Calculated properties

When a Ba_{Hf}-H_{i} pair in m-hafnium(IV) oxide (charge 0, spin 1/2, about C1 symmetry, nucleus: H with 1 O at 0.97 Å, 1 Hf at 2.37 Å and 1 Ba at 2.95 Å, part of the defect, 5.6 Å from the atom with the most spin) is calculated with r2SCAN on HSE06 geometries (remark: this charge is never the stable one), the ¹H isotropic hyperfine coupling constant is 0.01 MHz, the ¹H dipolar hyperfine coupling T (A∥ = a_iso + 2T) is 0.70 MHz and the N↑ − N↓ in the atom's Voronoi cell is 0.000 electrons.
We ran PBEsol on HSE06 geometries on a C_{O}-H_{i} pair in bixbyite diindium trioxide (charge 0, spin 1/2, about C1 symmetry, nucleus: H with 1 C at 1.10 Å, part of the defect, 1.1 Å from the atom with the most spin) (remark: this charge is never the stable one) and found that its ¹H isotropic hyperfine coupling constant is -27.0 MHz, its ¹H dipolar hyperfine coupling T (A∥ = a_iso + 2T) is -13.7 MHz and its N↑ − N↓ in the atom's Voronoi cell is 0.057 electrons.